DFT results

Task: estimate the HSE result for a Ga atom (bonded to 4 N at 1.95 to 1.97 Å; 3.4 Å from the defect's centre; 6.1 Å into the Al0.25Ga0.75N from the interface at the N face (000-1) of GaN) at interstitial H (charge +1; 4.9 Å into the Al0.25Ga0.75N from the interface at the N face (000-1) of GaN) in a stack of pseudomorphic Al0.25Ga0.75N on GaN(0001) (remark: one small model of the interface; the alloy is an ordered stand-in).
Answer: ground-state Ga partial charge from intrinsic atomic orbitals 0.86 e